Computed values

| Crystal | Case | Method | Remark | Result |
|---|---|---|---|---|
| elementary step Mo(C2H5)Cl3* + * → MoCl3* + C2H5* on Mo(110) | - | optB88-vdW//rev-vdW-DF2 | the same calculation in rev-vdW-DF2 missed its lab check; a bond is so stretched that an adsorbate may be little more than its pieces; only an estimate, as no saddle converged; the top lies below the separated reactants or products | energy barrier for the surface reaction from the adsorbed initial state 0.16 eV |
| fluorosilicate glass (SiOF) with 7% F (modelled as Si36F8O68) | reaction Si-O + HF → Si-F + H-O of one molecule with one Si-O bond, mean over 3 typical bonds | r²SCAN on r²SCAN+rVV10 geometries | barely checked against measurements; the glass is a bond-switching model; probably about 0.2 eV too low, to judge by coupled cluster on molecules | transition-state energy relative to the gas-phase molecule and pristine glass 1.10 eV; transition-state energy above the molecule's lowest state beside the bond 1.25 eV |
| OH-covered monoclinic HfO2(-111) (2.3 terminal OH nm⁻², 2.3 bridging OH nm⁻²) | band of the rock of CH3 bonded to N (the 3rd highest in wavenumber of 3 such; 2 modes per cell) at the reacting site after the step O-H* + SiMe2(NMe2)2 → O-SiMe2(NMe2)* + HNMe2, lateral cell size 1.3 nm² | r²SCAN+rVV10 | not checked against measurements; the product may have lower forms | infrared intensity I⊥ (per cell, field perpendicular to the surface plane) 1.1 km/mol |
| cyclo[CH2CH2CH2CH2CH2CH2CH2CH] adsorbed on Cu(111) | - | rev-vdW-DF2 | this method missed its lab check | formation energy referenced to gas-phase CH4 and H2 6.09 eV |
| polar orthorhombic (Pca21) HfO2 with Sn on 6.25% of the cation sites | stress-free, one quasi-random Hf30Sn2O64 cell, single domain, axis 1 the long one and 3 along the polarization as counted from fluorite | DFT (LDA) | not checked against measurements | d33 -2.7 pm/V; d31 -2.3 pm/V; d32 -1.6 pm/V; d15 -2.1 pm/V; d24 6.7 pm/V; clamped-film piezoelectric coefficient d33,f along c -3.99 pm/V |
| a Ga dangling bond (backed by three N) near the interface of SiO2 on the polar faces of GaN | 0.6 Å into the GaN from interface 1, the Ga face, (0001), of GaN against SiO2, Fermi level at the VBM of GaN, against H2 molecules | DFT-HSE06 | one site in one model; not checked against measurements | E_form(q = +1) with respect to the H-passivated site -1.91 eV; E_form(q = 0) with respect to the H-passivated site 1.02 eV; E_form(q = -1) with respect to the H-passivated site 4.60 eV |
| 5-layer stack of WSe2 in AbA CaC BcB CbC BaB stacking | registry given bottom first, anions in caps | DFT (LDA) | not checked against measurements | interplanar spacing across the van der Waals gap between layers 1 and 2 from the bottom 3.080 angstrom; interplanar spacing across the van der Waals gap between layers 2 and 3 from the bottom 3.089 angstrom; interplanar spacing across the van der Waals gap between layers 3 and 4 from the bottom 3.073 angstrom; interplanar spacing across the van der Waals gap between layers 4 and 5 from the bottom 3.083 angstrom |
| gaseous MgCp(NHMe)⁻ | doublet, anion of: (cyclopentadienyl)(methylamido)magnesium | ωB97X-D3(BJ) | the ion is at best metastable | smallest magnesium–carbon internuclear separation (central atom to ligand) 2.452 angstrom; longest center-to-ligand Mg–C distance 2.474 angstrom; internuclear separation R(Mg–N) 1.956 angstrom; ∠Cp–Mg–N 127 degrees |
| amorphous Ga-Zn-O with Ga:Zn = 1:1 | H on metal at an O vacancy holding one H (charge -1; with two electrons trapped on metals) | HSE06 on r²SCAN geometries | such values missed their lab check, which had only other elements; a learned potential made the glass; most sites are probably less stable than at charge +1 | site-averaged ²H NMR quadrupolar coupling magnitude C_Q (6 sites) 0.070 MHz; lowest absolute value of C_Q(²H) across 6 sites 0.050 MHz; max. absolute ²H QCC (C_Q, 6 sites) 0.092 MHz; standard deviation (1σ) of the magnitude of the ²H quadrupolar coupling constant C_Q over 6 sites 0.015 MHz |
| regular network Ga-O bond near the interface of a-InGa3Zn2O8 with an a-HfO2 overlayer | 1.6 Å into the amorphous InGa3Zn2O8 from interface 2, total charge 0, reaction: Ga-O + H2O → Ga-OH + H-O | HISS + transition-state theory with a kT/h prefactor | one path at one site in one model; not checked against measurements | lg(kf/s⁻¹), ZPE-corrected, at 125 °C -13.7; lg(kf/s⁻¹), ZPE-corrected, at 400 °C -2.6; decadic logarithm of the ZPVE-corrected rate constant of the reverse reaction in s⁻¹ at 125 °C -11.0; decadic logarithm of the ZPVE-corrected rate constant of the reverse reaction in s⁻¹ at 400 °C -1.0 |
| the gas-phase reaction Ru(C2H5)Cp(CO)2 + SiH(OSiH3)3 → Ru(Si(OSiH3)3)Cp(CO)2 + C2H6 | second reactant: a molecular model of a hydride; surface modeled: silica | ωB97X-D3(BJ) | - | molar reaction entropy ΔrS at T = 298 K and p = 1 bar -34.7 J/(mol K); change in zero-point energy on reaction 3.6 kJ mol⁻¹ |
| an isolated pair of neutral Y and Zr atoms | lowest electronic state found, spin-unrestricted | scalar-relativistic CCSD(T) | unlike r2SCAN's | number of spin-up minus spin-down electrons with the atoms 1.6 Å apart 1; number of spin-up minus spin-down electrons with the atoms 2.4 Å apart 1 |